First-principles data

Within ωB97M-V//r2SCAN+rVV10, the reaction O-H* + O-SnCl3* → (O)2SnCl2* + HCl (later ligand exchange; following O-H* + SnCl4 → O-SnCl3* + HCl; the grafted Sn is bonded to one O and one OH of the surface) on hydroxylated rutile SnO2(110) with 4.7 terminal OH and 4.7 μ-OH per nm² (lateral cell area of 1.29 nm²) (remark: not checked against measurements; sensitive to the slab's thickness) is found to have a reaction energy (to the separated products) of 1.31 eV, a reaction energy (to the adsorbed products, before desorption) of 0.83 eV and a desorption energy of the gaseous product of 0.47 eV.
The etch step (*Ge)GeBr3 + H(g) → *Ge• + GeHBr3(g) (H• breaking the last Ge-Ge back bond) on Ge(111), with one H on each top Ge atom (1.25 nm² cell) was studied in RPBE//r2SCAN+rVV10 (remark: not checked against measurements), where its reaction energy (from the separated reactants to the separated products) equals -1.43 eV, its reaction energy (from the separated reactants to the adsorbed products, before desorption) equals -1.17 eV and its desorption energy of the gaseous product equals -0.25 eV.
Within optB88-vdW//rev-vdW-DF2, the reaction CH* → C* + H* on Co/Si-terminated CoSi(100) precovered with 15.4 Si per nm² (lateral cell area: 1.17 nm²) (remark: not checked against measurements; the surface itself rearranges; the layer rearranges into a higher form than its reference, and a lower one may exist) is found to have a reaction energy (each species adsorbed separately) of 0.59 eV.
the reaction CH3OH* → CH2OH* + H* on Mo(110) precovered with 12.5 CO per nm² (1.12 nm² cell) was studied in optB88-vdW//rev-vdW-DF2 (remark: not checked against measurements), where its reaction energy (each species adsorbed separately) equals 0.64 eV.
Within rev-vdW-DF2//r2SCAN+rVV10, the ligand transfer F* + SiFCl3 → Cl* + SiF2Cl2, which hands Cl to a top La atom (originally bonded to 9 F) on LaF3(0001) (1.33 nm² cell) (remark: not checked against measurements; other bonds change too) is found to have a reaction energy (from the most strongly bound state found to the separated products) of 0.47 eV.
The etch step HBr(g) → Br (on 1 Ti) + H (on 1 O), with the surface's Ti-O parted (HBr splitting its H-Br bond, starting over Ti and O) on bare anatase TiO2(001) (1.28 nm² cell) was studied in RPBE//r2SCAN+rVV10 (remark: not checked against measurements; the surface is metastable, as it has a lower form), where its reaction energy (from the separated reactants to the product) equals -1.69 eV.
Within r2SCAN+rVV10//rev-vdW-DF2, the reaction CH3CH2OH* → CH3CHOH* + H* on Ru(0001) precovered with 2.9 CH2CHCH2 per nm² (1.02 nm² cell) (remark: not checked against measurements) is found to have a reaction energy (each species adsorbed separately) of -0.35 eV.
Within r2SCAN+rVV10//rev-vdW-DF2, Cl transfer to the surface (SiH2Cl2* → SiH2Cl* + Cl*) on the Si-terminated NiSi2(111) slab with a preadsorbed Ni layer of 15.6 atoms nm⁻² (lateral cell area: 1.15 nm²) (remark: not checked against measurements; an adsorbed state may be short-lived; it may split as it lands) is found to have a reaction energy (each species adsorbed separately) of -0.27 eV.